First-principles data

GGA-PBE run on HfTiB2 [P21/m], +1% biaxial strain in the (001) plane, other dimensions held finished: electronic density of states near the Fermi level (within about 0.2 eV) = 0.520 states/eV per atom, strain energy per atom = 3.122 meV atom⁻¹, average in-plane stress (σxx + σyy)/2 (tensile > 0) = 4.720 GPa